DFT results

We ran harmonic transition-state theory on rev-vdW-DF2 on the reaction AlClI3* → AlI3* + Cl* on Al/Co-terminated CoAl(110) (remark: this method missed its lab check on barriers; a lower path, on which other bonds change too, may exist; the saddle is mainly another motion than the bond's breaking) and found that its base-10 logarithm of the forward reaction rate constant in s⁻¹ at 200 °C is 5.8, its base-10 logarithm of the forward reaction rate constant in s⁻¹ at 300 °C is 6.9 and its base-10 logarithm of the forward reaction rate constant in s⁻¹ at 400 °C is 7.7.
When a boron-site vacancy (V$_{\mathrm{B}}$) in zinc-blende BN (charge -2, spin 1/2, about C3v symmetry, nucleus: B with 4 N at 1.47 to 1.60 Å, 3.06 Å from the atom with the most spin, mean of 6 alike) is calculated with DFT-HSE06, the boron-11 quadrupole coupling constant (QCC) is -1.38 MHz, the nuclear quadrupole coupling asymmetry η is 0.08, the spin-up minus spin-down electron count in the atom's Voronoi cell is -0.002 electrons and the N$_p$↑ − N$_p$↓ in the atom's PAW sphere is -0.001 electrons.
We ran rev-vdW-DF2 on CHCC adsorbed on the Mo (321) facet and found that its nearest-neighbour C_ads–Mo_surf distance is 2.09 Å, its C–C bond length in the adsorbate is 1.37 Å and its carbon–hydrogen bond length in the adsorbate is 1.09 Å.
We ran r2SCAN ΔSCF on r2SCAN+rVV10 geometries on a C atom (in C3H9Al; bonded to 3 H and Al; C-Al 1.96 Å; one of 2 alike) of the adsorbed product of the step O-SiMe3* + Al2Me6 → O-Al2Me5* + SiMe4 (earlier: SiMe3(NMe2) binds at O-H and loses NMe2 as HNMe2) on SiO$_2$(101) (α-cristobalite, single SiOH: 4.9 nm⁻²) (adsorbed at a surface density of 0.61 × 10¹⁴ per cm²) (remark: not checked against measurements; the product may have lower forms) and found that its core-level C 1s binding-energy shift (relative to C bonded to 3 H and Al in gaseous Al2Me6) is -0.22 eV, its initial-state part of the C 1s shift (relative to C bonded to 3 H and Al in gaseous Al2Me6) is 0.22 eV and its final-state (screening) part of the C 1s shift (relative to C bonded to 3 H and Al in gaseous Al2Me6) is -0.44 eV.